Calculated properties

formula & symmetry & case & functional & remark & result \\
\hline
Tl$_2$Pd & I4/mcm & cell and coordinates from the r²SCAN meta-GGA & LAK + Boltzmann transport with a constant mean free path & the same calculation in r2SCAN missed its lab check; the mean Hall coefficient's sign depends on the scattering that is assumed & weak-field ordinary Hall coefficient at 295 K with the magnetic field along the a axis -1.51 ×10⁻¹⁰ m³/C; low-field ordinary R$_H$ (295 K, H ∥ c) -1.80 ×10⁻¹⁰ m³/C; direction-averaged ordinary low-field Hall coefficient R$_H$ at 295 K (negative for electrons) -1.61 ×10⁻¹⁰ m³/C \\
Sn$_4$NiLu & Cmmm & r2SCAN cell and atomic positions, with b > c > a & r²SCAN + spin-orbit coupling + Boltzmann transport with a constant mean free path & the same calculation in r2SCAN missed its lab check; a component's sign depends on the scattering that is assumed; so anisotropic that a polycrystal's value can lie far from the mean & weak-field ordinary Hall coefficient at 295 K with the magnetic field along the a axis 1.42 ×10⁻¹⁰ m³/C; ordinary R$_H$ at 295 K (H ∥ b, low-field limit, negative if electron-like) -1.05 ×10⁻¹⁰ m³/C; low-field ordinary R$_H$ (295 K, H ∥ c) 7.19 ×10⁻¹⁰ m³/C; direction-averaged ordinary low-field Hall coefficient R$_H$ at 295 K (negative for electrons) 2.52 ×10⁻¹⁰ m³/C \\
In$_4$IrBa & Pmma & r2SCAN-optimized geometry with lattice parameters b < c < a & PBEsol + Boltzmann transport with a constant mean free path & the same calculation in r2SCAN missed its lab check & weak-field ordinary Hall coefficient at 295 K with the magnetic field along the a axis 8.90 ×10⁻¹⁰ m³/C; ordinary R$_H$ at 295 K (H ∥ b, low-field limit, negative if electron-like) 15.8 ×10⁻¹⁰ m³/C; low-field ordinary R$_H$ (295 K, H ∥ c) 9.67 ×10⁻¹⁰ m³/C; direction-averaged ordinary low-field Hall coefficient R$_H$ at 295 K (negative for electrons) 11.5 ×10⁻¹⁰ m³/C \\
SnPt$_5$P & P4/mmm & cell and coordinates from the r²SCAN meta-GGA & PBEsol + Boltzmann transport with a constant relaxation time & the same calculation in r2SCAN missed its lab check on Hall coefficients for a constant mean free path; the lattice has imaginary phonons at 295 K in one or more functionals; a component's sign depends on the scattering that is assumed & weak-field ordinary Hall coefficient at 295 K with the magnetic field along the a axis 1.53 ×10⁻¹⁰ m³/C; low-field ordinary R$_H$ (295 K, H ∥ c) -3.46 ×10⁻¹⁰ m³/C; direction-averaged ordinary low-field Hall coefficient R$_H$ at 295 K (negative for electrons) -0.136 ×10⁻¹⁰ m³/C \\
full-Heusler SnZrNi$_2$ & - & cell and coordinates from the r²SCAN meta-GGA & PBEsol + Boltzmann transport with a constant mean free path & the same calculation in r2SCAN missed its lab check & ordinary R$_H$ (295 K, B → 0) 3.19 ×10⁻¹⁰ m³/C \\
AuLa$_2$ & Pnma & r2SCAN-optimized geometry with lattice parameters b < a < c & LAK + Boltzmann transport with a constant relaxation time & the same calculation in r2SCAN missed its lab check on Hall coefficients for a constant mean free path; a component's sign depends on the scattering that is assumed; so anisotropic that a polycrystal's value can lie far from the mean & weak-field ordinary Hall coefficient at 295 K with the magnetic field along the a axis 1.99 ×10⁻¹⁰ m³/C; ordinary R$_H$ at 295 K (H ∥ b, low-field limit, negative if electron-like) 6.30 ×10⁻¹⁰ m³/C; low-field ordinary R$_H$ (295 K, H ∥ c) 0.187 ×10⁻¹⁰ m³/C; direction-averaged ordinary low-field Hall coefficient R$_H$ at 295 K (negative for electrons) 2.82 ×10⁻¹⁰ m³/C \\
HfGa & Pbcm & r2SCAN structure, axes c < b < a & r²SCAN + spin-orbit coupling + Boltzmann transport with a constant mean free path & the same calculation in r2SCAN missed its lab check; so anisotropic that a polycrystal's value can lie far from the mean & weak-field ordinary Hall coefficient at 295 K with the magnetic field along the a axis -4.26 ×10⁻¹⁰ m³/C; ordinary R$_H$ at 295 K (H ∥ b, low-field limit, negative if electron-like) 1.05 ×10⁻¹⁰ m³/C; low-field ordinary R$_H$ (295 K, H ∥ c) -9.46 ×10⁻¹⁰ m³/C; direction-averaged ordinary low-field Hall coefficient R$_H$ at 295 K (negative for electrons) -4.22 ×10⁻¹⁰ m³/C \\
SnPdLa & Pnma & r2SCAN-optimized geometry with lattice parameters b < a < c & PBEsol + Boltzmann transport with a constant relaxation time & the same calculation in r2SCAN missed its lab check on Hall coefficients for a constant mean free path & weak-field ordinary Hall coefficient at 295 K with the magnetic field along the a axis 4.24 ×10⁻¹⁰ m³/C; ordinary R$_H$ at 295 K (H ∥ b, low-field limit, negative if electron-like) -0.719 ×10⁻¹⁰ m³/C; low-field ordinary R$_H$ (295 K, H ∥ c) 5.73 ×10⁻¹⁰ m³/C; direction-averaged ordinary low-field Hall coefficient R$_H$ at 295 K (negative for electrons) 3.08 ×10⁻¹⁰ m³/C \\
TaNiAs & Pnma & r2SCAN structure, axes b < a < c & r²SCAN + spin-orbit coupling + Boltzmann transport with a constant relaxation time & the same calculation in r2SCAN missed its lab check on Hall coefficients for a constant mean free path; a component's sign depends on the scattering that is assumed & weak-field ordinary Hall coefficient at 295 K with the magnetic field along the a axis 6.86 ×10⁻¹⁰ m³/C; ordinary R$_H$ at 295 K (H ∥ b, low-field limit, negative if electron-like) 47.0 ×10⁻¹⁰ m³/C; low-field ordinary R$_H$ (295 K, H ∥ c) -71.7 ×10⁻¹⁰ m³/C; direction-averaged ordinary low-field Hall coefficient R$_H$ at 295 K (negative for electrons) -5.95 ×10⁻¹⁰ m³/C \\
elemental lead & Fm-3m & cell and coordinates from the r²SCAN meta-GGA & r²SCAN + Boltzmann transport with a constant mean free path & this method missed its lab check; the mean Hall coefficient's sign depends on the scattering that is assumed; the bands' parts of the mean Hall coefficient nearly cancel, so unequal scattering could change even its sign & ordinary R$_H$ (295 K, B → 0) -0.298 ×10⁻¹⁰ m³/C \\
Pb$_5$Rh$_4$ & Fmmm & r²SCAN geometry, a < b < c setting & r²SCAN + Boltzmann transport with a constant relaxation time & this method missed its lab check on Hall coefficients for a constant mean free path; a component's sign depends on the scattering that is assumed & weak-field ordinary Hall coefficient at 295 K with the magnetic field along the a axis -0.099 ×10⁻¹⁰ m³/C; ordinary R$_H$ at 295 K (H ∥ b, low-field limit, negative if electron-like) 2.66 ×10⁻¹⁰ m³/C; low-field ordinary R$_H$ (295 K, H ∥ c) 2.71 ×10⁻¹⁰ m³/C; direction-averaged ordinary low-field Hall coefficient R$_H$ at 295 K (negative for electrons) 1.76 ×10⁻¹⁰ m³/C \\
L12 Tl$_3$La & - & cell and coordinates from the r²SCAN meta-GGA & LAK + Boltzmann transport with a constant mean free path & the same calculation in r2SCAN missed its lab check; the mean Hall coefficient's sign depends on the scattering that is assumed & ordinary R$_H$ (295 K, B → 0) 1.27 ×10⁻¹⁰ m³/C \\
CoZrP & Pnma & r2SCAN-optimized geometry with lattice parameters b < a < c & r²SCAN + spin-orbit coupling + Boltzmann transport with a constant mean free path & the same calculation in r2SCAN missed its lab check & weak-field ordinary Hall coefficient at 295 K with the magnetic field along the a axis -149 ×10⁻¹⁰ m³/C; ordinary R$_H$ at 295 K (H ∥ b, low-field limit, negative if electron-like) 23.7 ×10⁻¹⁰ m³/C; low-field ordinary R$_H$ (295 K, H ∥ c) 102 ×10⁻¹⁰ m³/C; direction-averaged ordinary low-field Hall coefficient R$_H$ at 295 K (negative for electrons) -7.77 ×10⁻¹⁰ m³/C \\
YMg4Cu & Cmmm & r2SCAN structure, axes c < a < b & LAK + Boltzmann transport with a constant mean free path & the same calculation in r2SCAN missed its lab check; a component's sign depends on the scattering that is assumed; so anisotropic that a polycrystal's value can lie far from the mean & weak-field ordinary Hall coefficient at 295 K with the magnetic field along the a axis -0.560 ×10⁻¹⁰ m³/C; ordinary R$_H$ at 295 K (H ∥ b, low-field limit, negative if electron-like) -0.106 ×10⁻¹⁰ m³/C; low-field ordinary R$_H$ (295 K, H ∥ c) -2.52 ×10⁻¹⁰ m³/C; direction-averaged ordinary low-field Hall coefficient R$_H$ at 295 K (negative for electrons) -1.06 ×10⁻¹⁰ m³/C \\
Pt$_2$CaGe$_2$ & P4/nmm & cell and coordinates from the r²SCAN meta-GGA & r²SCAN + Boltzmann transport with a constant mean free path & this method missed its lab check; the mean Hall coefficient's sign depends on the scattering that is assumed; the bands' parts of the mean Hall coefficient nearly cancel, so unequal scattering could change even its sign; so anisotropic that a polycrystal's value can lie far from the mean & weak-field ordinary Hall coefficient at 295 K with the magnetic field along the a axis 0.732 ×10⁻¹⁰ m³/C; low-field ordinary R$_H$ (295 K, H ∥ c) -0.053 ×10⁻¹⁰ m³/C; direction-averaged ordinary low-field Hall coefficient R$_H$ at 295 K (negative for electrons) 0.470 ×10⁻¹⁰ m³/C \\
CuScSi & P-62m & cell and coordinates from the r²SCAN meta-GGA & HSE06 + Boltzmann transport with a constant relaxation time & the same calculation in r2SCAN missed its lab check on Hall coefficients for a constant mean free path; so anisotropic that a polycrystal's value can lie far from the mean & weak-field ordinary Hall coefficient at 295 K with the magnetic field along the a axis -5.24 ×10⁻¹⁰ m³/C; low-field ordinary R$_H$ (295 K, H ∥ c) 34.2 ×10⁻¹⁰ m³/C; direction-averaged ordinary low-field Hall coefficient R$_H$ at 295 K (negative for electrons) 7.90 ×10⁻¹⁰ m³/C \\